Crystal  System  Theory  Remark  Result
amorphous Al2O3 with 7.2 OH/nm²  reaction imidazole → N2C3H3* + H* (by N-H scission), in-plane cell area 1.11 nm², pressure of the gas 10 Pa  transition-state theory on HSE06-D3(BJ)//r2SCAN+rVV10  r2SCAN+rVV10 missed its lab check on sticking probabilities; one patch of a glass that a learned potential made; the slab has a lower form; with estimated vibrations  log10 of the rate constant of the reaction from the adsorbed state in s⁻¹ (250 °C) -4.3
Cu diffusion along the Σ3(112)[1-10] symmetric tilt GB in fcc Al  -  GGA-PBEsol  the same calculation in r2SCAN missed its lab check; may depend on the cell's width  migration barrier of the pair of substitutional Cu and a vacancy on Al sites (along [1-10]) 0.83 eV